Simulation summary

Compound & Symmetry & Theory & Energy of mixing from KNaCd2BiSb and KNaZn2BiSb in the P3m1 structure [meV/atom] \\
\hline
KNaZnCdBiSb & Cm & PET-OMat-S (machine-learned potential) & 19.20 \\